First-principles data

At the HSEsol level, a P–Al defect pair ($\mathrm{P_{Si}}$–$\mathrm{Al_{Si}}$) in Si$_2$N$_2$O (space group Cmc2$_1$, no. 36) (most favourable atomic arrangement for each defect charge) (remark: the pair may not be bound; not checked against measurements) shows a relaxation volume (charge -2, Fermi level at the valence band top) of 16.3 Å³, a relaxation volume (charge -2, Fermi level at the conduction band bottom) of -2.6 Å³, a slope of the formation energy with tensile biaxial strain in the (001) plane (charge -2, Fermi level at the valence band top) of -286 meV/% and a slope of the formation energy with tensile strain under uniaxial stress along [100] (charge -2, Fermi level at the valence band top) of -89 meV/%.
At the ωB97X-D3(BJ) level, gaseous RhH(C2H4)2(acac)Br (acac: acetylacetonate) shows a dipole moment of 5.96 D.
At the r2SCAN+rVV10 level, the band of the bend of SiH bonded to Ge and two Si (2 modes per cell) beside the reacting site before the step SiH2Cl2(g) → SiH2Cl* + Cl* (at two bonded surface atoms (bare Ge and bare Ge)) on otherwise H-covered Si(110) (1.3 nm² cell) shows a harmonic wavenumber (intensity-weighted mean) of 614 cm-1 and a harmonic wavenumber with D in place of H of 454 cm-1.
At the r2SCAN ΔSCF on r2SCAN+rVV10 geometries level, a C atom (in C4H12NSi; bonded to 3 H and N; one of 2 alike) of the adsorbed product of the step O-H* + SiMe2(NMe2)2 → O-SiMe2(NMe2)* + HNMe2 on hydroxylated α-Al$_2$O$_3$(0001) (15.3 bridging OH/nm²) (surface coverage 0.73 nm⁻²) (remark: not checked against measurements; the product may have lower forms) shows an initial-state part of the C 1s shift (relative to C bonded to 3 H and N in gaseous SiMe2(NMe2)2) of -0.10 eV.
At the r2SCAN ΔSCF on r2SCAN+rVV10 geometries level, a C atom (in C9H21O3Ti; bonded to 3 H and C; one of 6 alike) of the adsorbed product of the step O-SiMe3* + Ti(OiPr)4 → O-Ti(OiPr)3* + SiMe3(OiPr) (earlier: SiMe3(NMe2) binds at O-H and loses NMe2 as HNMe2) on α-cristobalite SiO$_2$(101) slab with single (Q3) silanols at a coverage of 4.9 nm⁻² (surface coverage 0.61 nm⁻²) (remark: not checked against measurements; the product may have lower forms) shows a core-level C 1s binding-energy shift (relative to C bonded to 3 H and C in gaseous Ti(OiPr)4) of 0.09 eV, an initial-state part of the C 1s shift (relative to C bonded to 3 H and C in gaseous Ti(OiPr)4) of 0.67 eV and a final-state (screening) part of the C 1s shift (relative to C bonded to 3 H and C in gaseous Ti(OiPr)4) of -0.58 eV.
At the PBEsol + Kubo-Greenwood level, random substitution of tantalum by iridium in Ta (space group Im$\bar{3}$m, no. 229) (concentration of 3.0 per 100 host sites, no thermal vibrations, isotropic average) shows a residual resistivity of 6.5 μΩ cm and a residual resistivity per defect concentration of 2.2 μΩ cm per % of sites.
According to optB88-vdW//rev-vdW-DF2, the reaction Ru(acac)2(CO)2* → Ru(acac)2(CO)* + CO* on Ru(0001) precovered with 3.8 NH per nm² (1.59 nm² cell, acac: acetylacetonate) (remark: the same calculation in rev-vdW-DF2 missed its lab check on clean surfaces' barriers) has an activation barrier from the adsorbed reactant of 0.08 eV and an energy of the transition state less that on the clean surface, both relative to the gas of 0.55 eV.
At the rev-vdW-DF2 level, Se-Ga-Ga-Te-Te-Ga-Ga-Se (bottom to top) Ga$_2$SeTe bilayer of GaSe-type layers in AbbA CbbC stacking (anion positions in capital letters, lowest atomic plane first) (remark: not checked against measurements) shows a valence band maximum relative to the vacuum above of -5.583 eV and a conduction band minimum relative to the vacuum above of -4.627 eV.
At the binary-encounter-Bethe (BEB) theory on G0W0 levels//ωB97X-D3(BJ) level, gaseous SrO (name: strontium monoxide) (remark: not checked against measurements) shows a total electron-impact ionization cross section at 50 eV of 10.2 Å², a total electron-impact ionization cross section at 70 eV of 9.92 Å², a total electron-impact ionization cross section at 100 eV of 9.12 Å², a total electron-impact ionization cross section at 200 eV of 6.80 Å², a total electron-impact ionization cross section at 500 eV of 3.82 Å² and a total electron-impact ionization cross section at 1000 eV of 2.27 Å².
According to hybrid DFT (HSE06), an O vacancy with added F near the interface of amorphous La2O3 on amorphous SiO2 (6.1 Å into the amorphous La2O3 from interface 1) (remark: one site in one model) has a net spin moment (charge state +3) of 0.00 μB, a length of the F atom's shortest bond, to La (charge state +3) of 2.514 Å and an intrinsic atomic orbital (IAO) charge of the F atom (charge state +3) of -0.55 e.
At the optB88-vdW//rev-vdW-DF2 level, IrF$_6$ adsorbed on (110)-oriented, Al/Ir-terminated IrAl after prior adsorption of 6.8 CH$_3$ per nm² (surface cell area 1.02 nm²) (remark: the same calculation in rev-vdW-DF2 missed its lab check on clean surfaces; an adsorbed state may be short-lived; the surface itself rearranges; it may split as it lands) shows a change in adsorption energy from the clean surface (positive if weaker) of 0.57 eV.
According to rev-vdW-DF2, an ordered monolayer of the carboxylic acid C13H23F3O2 (R-COOH → RCOO* + ½ H2, R = 12,12,12-trifluorododecyl) on bare Al(111) (4.84 molecules per nm², 1 per cell) (remark: not checked against measurements) has a work function of the uncoated surface of 4.32 eV.